{"compound": "Br6HgRb2Tl2", "space_group": "C2/m, monoclinic", "method": "r2SCAN+rVV10 shifted to the HSE06 gap", "onset of direct absorption at 1 per μm [eV]": 2.97, "theoretical onset above band gap [eV]": 0.20, "onset of direct absorption at 10 per μm [eV]": 3.26, "direct absorption at 589 nm [per μm]": 0.00, "efficiency of an ideal solar cell 0.5 μm thick by direct absorption [%]": 5.1}
{"compound": "F11GaTa2", "space_group": "Ibam, orthorhombic", "method": "r2SCAN meta-GGA", "density [g/cm³]": 4.50}